DFT results

half-Heusler NbIrSn / PBEsol+DMFT / largest lasting moment of a d shell in the paramagnet: 0.000 μB / largest instantaneous moment of a d shell: 1.709 μB
cobalt digermanide (CoGe₂) (I4/mcm) / PBEsol+DMFT / largest lasting moment of a d shell in the paramagnet: 0.104 μB / largest instantaneous moment of a d shell: 1.378 μB / mass enhancement of the quasiparticles: 1.244
manganese fluorotitanate (MnTiF₆) (R3̄), lattice parameters set to MnNiF₆ values / PBEsol+DMFT / largest lasting moment of a d shell in the paramagnet: 4.885 μB / largest instantaneous moment of a d shell: 4.896 μB
NiPt₅Co₂ (I4/mmm) / PBEsol+DMFT / largest lasting moment of a d shell in the paramagnet: 1.650 μB / largest instantaneous moment of a d shell: 1.937 μB / mass enhancement of the quasiparticles: 3.297
HfVSi₂O₇ (C2) / PBEsol+DMFT / largest lasting moment of a d shell in the paramagnet: 2.945 μB / largest instantaneous moment of a d shell: 3.005 μB
SrMnCoP2 (I-4m2) / PBEsol+DMFT / largest lasting moment of a d shell in the paramagnet: 0.371 μB / largest instantaneous moment of a d shell: 1.956 μB / mass enhancement of the quasiparticles: 1.355
ordered HgMnS₁.₅Te₀.₅ (Pm) / PBEsol+DMFT / largest lasting moment of a d shell in the paramagnet: 4.734 μB / largest instantaneous moment of a d shell: 4.763 μB
Ti₆CN₅ (P6̄m2) / PBEsol+DMFT / largest lasting moment of a d shell in the paramagnet: 0.225 μB / largest instantaneous moment of a d shell: 1.474 μB / mass enhancement of the quasiparticles: 1.267
HfTiSi (P4/nmm), +0.8% [110] uniaxial strain / PBEsol+DMFT / largest lasting moment of a d shell in the paramagnet: 0.277 μB / largest instantaneous moment of a d shell: 1.652 μB / mass enhancement of the quasiparticles: 1.225
ZrMoSe₃Te (P3m1) / PBEsol+DMFT / largest lasting moment of a d shell in the paramagnet: 0.235 μB / largest instantaneous moment of a d shell: 1.895 μB / mass enhancement of the quasiparticles: 1.163
Co₄AlSi₃ (Im3̄m) / PBEsol+DMFT / largest lasting moment of a d shell in the paramagnet: 0.300 μB / largest instantaneous moment of a d shell: 1.317 μB / mass enhancement of the quasiparticles: 1.548
cubic Mn3Ga (Fm-3m) / PBEsol+DMFT / largest lasting moment of a d shell in the paramagnet: 2.207 μB / largest instantaneous moment of a d shell: 2.758 μB
FeIr₅ (Cmmm), -1.2% [100] uniaxial strain / PBEsol+DMFT / largest lasting moment of a d shell in the paramagnet: 1.228 μB / largest instantaneous moment of a d shell: 2.198 μB / mass enhancement of the quasiparticles: 1.556
Sc₃Rh₂In₃ (P6̄2m) / PBEsol+DMFT / largest lasting moment of a d shell in the paramagnet: 0.034 μB / largest instantaneous moment of a d shell: 1.167 μB / mass enhancement of the quasiparticles: 1.026
Mn₂CoAl (F4̄3m), +0.5% [001] uniaxial strain / PBEsol+DMFT / largest lasting moment of a d shell in the paramagnet: 3.148 μB / largest instantaneous moment of a d shell: 3.408 μB
Mg3Rh2Cu (Cmmm) / PBEsol+DMFT / largest lasting moment of a d shell in the paramagnet: 0.015 μB / largest instantaneous moment of a d shell: 0.947 μB / mass enhancement of the quasiparticles: 1.048
Sc5Nb2O12 (C2/m), -1.5% biaxial strain in the (100) plane, other dimensions held / PBEsol+DMFT / largest lasting moment of a d shell in the paramagnet: 0.088 μB / largest instantaneous moment of a d shell: 1.413 μB / mass enhancement of the quasiparticles: 1.108
Sr₂RuGaO₆ (Fm3̄m) / PBEsol+DMFT (remark: not the ground state) / largest lasting moment of a d shell in the paramagnet: 2.347 μB / largest instantaneous moment of a d shell: 2.663 μB
Ta₂V₃Al (R3̄m) / PBEsol+DMFT / largest lasting moment of a d shell in the paramagnet: 0.246 μB / largest instantaneous moment of a d shell: 1.874 μB / mass enhancement of the quasiparticles: 1.216
MoPt (P4/mmm) / PBEsol+DMFT / largest lasting moment of a d shell in the paramagnet: 0.156 μB / largest instantaneous moment of a d shell: 1.773 μB / mass enhancement of the quasiparticles: 1.114
TiW (Cmmm) / PBEsol+DMFT / largest lasting moment of a d shell in the paramagnet: 0.222 μB / largest instantaneous moment of a d shell: 1.628 μB / mass enhancement of the quasiparticles: 1.146
2H-molybdenum(IV) telluride (P6₃/mmc) / PBEsol+DMFT / largest lasting moment of a d shell in the paramagnet: 0.000 μB / largest instantaneous moment of a d shell: 1.787 μB
ZnRuAs (P4/nmm) / PBEsol+DMFT / largest lasting moment of a d shell in the paramagnet: 0.070 μB / largest instantaneous moment of a d shell: 1.427 μB / mass enhancement of the quasiparticles: 1.086
TiW₂NbSi₄ (Pmm2) / PBEsol+DMFT / largest lasting moment of a d shell in the paramagnet: 0.103 μB / largest instantaneous moment of a d shell: 1.712 μB / mass enhancement of the quasiparticles: 1.047
Li2PdGa (F-43m) / PBEsol+DMFT / largest lasting moment of a d shell in the paramagnet: 0.015 μB / largest instantaneous moment of a d shell: 0.639 μB / mass enhancement of the quasiparticles: 1.005
Co2RuSi2 (I4/mmm) / PBEsol+DMFT / largest lasting moment of a d shell in the paramagnet: 0.353 μB / largest instantaneous moment of a d shell: 1.528 μB / mass enhancement of the quasiparticles: 1.435
W₂MoS₅Se (Cm) / PBEsol+DMFT / largest lasting moment of a d shell in the paramagnet: 0.052 μB / largest instantaneous moment of a d shell: 1.728 μB
W3Mo (Cmcm) / PBEsol+DMFT / largest lasting moment of a d shell in the paramagnet: 0.037 μB / largest instantaneous moment of a d shell: 1.710 μB / mass enhancement of the quasiparticles: 1.024
BaRuIn₃ (Pm3̄m) / PBEsol+DMFT / largest lasting moment of a d shell in the paramagnet: 0.132 μB / largest instantaneous moment of a d shell: 1.449 μB / mass enhancement of the quasiparticles: 1.081
Ta₃Mo₂ (I4/mmm) / PBEsol+DMFT / largest lasting moment of a d shell in the paramagnet: 0.067 μB / largest instantaneous moment of a d shell: 1.718 μB / mass enhancement of the quasiparticles: 1.052
BaMnCoP₂ (I4̄m2) / PBEsol+DMFT / largest lasting moment of a d shell in the paramagnet: 0.520 μB / largest instantaneous moment of a d shell: 2.018 μB / mass enhancement of the quasiparticles: 1.443
Zr₂NiAl (Pmm2) / PBEsol+DMFT / largest lasting moment of a d shell in the paramagnet: 0.140 μB / largest instantaneous moment of a d shell: 1.057 μB / mass enhancement of the quasiparticles: 1.151